LaPt₆ (R-3m, rhombohedral) | r²SCAN+rVV10 | E_f -0.64 eV atom⁻¹
Cs₂ZnSnSe₄ (P4₂/mcm, tetragonal) | r²SCAN+rVV10 | E_f -1.00 eV atom⁻¹
BaAgSb (P63/mmc) | HSEsol | E_f -0.93 eV atom⁻¹
VNiPt (Ama2, orthorhombic) | r2SCAN | E_f -0.44 eV atom⁻¹
cesium graphite (CsC₈) (P6/mmm, hexagonal) | r²SCAN+rVV10 | E_f -0.08 eV atom⁻¹ [measured: CsC8 (phase not stated): formation enthalpy -83.2 kJ/mol]
BiIn₂O₃F₃ (Pca2₁, orthorhombic) | r2SCAN | E_f -2.16 eV atom⁻¹
FeZr₆Br₁₂ (R-3, rhombohedral) | r²SCAN+rVV10 | E_f -1.40 eV atom⁻¹
ZnScAlO₄ (R3m, rhombohedral) | r2SCAN | E_f -3.01 eV atom⁻¹
YBi₃O₆ (I-42m, tetragonal) | r²SCAN+U | E_f -2.02 eV atom⁻¹
RbLa₂ThSb₂Te₂ (R-3m, rhombohedral) | r²SCAN+rVV10 | E_f -1.52 eV atom⁻¹
TcPt₄ (R-3m, rhombohedral), no spin | r2SCAN | E_f -0.09 eV atom⁻¹
InTi₄N₅ (R-3m, rhombohedral) | r2SCAN | E_f -1.46 eV atom⁻¹